Computed values

A neutral Cu interstitial in Si5C4Ge in Cm (30-atom cell) was studied in WC, where its density of states within about 0.4 eV of the Fermi energy equals 0.076 states/eV per atom. Al in Fm-3m was studied in PBE, where its density of states within about 0.2 eV of the Fermi energy equals 0.412 states/eV per atom and its mean Fermi speed equals 14.34 10⁵ m/s. Within PBE, a neutral vanadium antisite on the Ta site (site 1 of 2) in Ta2NbVN4 in Cm (cell size N_atoms = 24) is found to have a mean outward relaxation of the nearest neighbours around the defect of -0.022 angstrom and a maximum atomic displacement in the host lattice of 0.036 angstrom. Within LDA, ZnCdHg2S3Se in Pmm2 is found to have a θ_D^el of 200.1 K.